Calculated properties

MACE-MPA-0 (machine-learned potential) predicts that trigonal BaSrReSnO6 (P3m1) (remark: without LO-TO splitting) has a top zone-centre optical mode of 754 cm^-1.